## monoclinic SnSiS2Te2 (#4)
LDA results
ΔH_mix relative to SiSTe (P21/c) and SnSTe (P21/c): 3.246 meV/atom